| crystal | symmetry | system | method | atomic volume [Å3/atom] |
|---|---|---|---|---|
| Zn4HgTe5 | R3m | - | BEEF-vdW | 32 |
| Mg2Pd3Sb | P-3m1 | +2.4% biaxial strain in the (0001) plane | vdW-DF | 19 |
| Y5Sc3O4 | C2, no. 5 | - | DFT-r2SCAN | 18 |
| Pt3Ge | I4/mcm | - | DFT-HSE06 | 15 |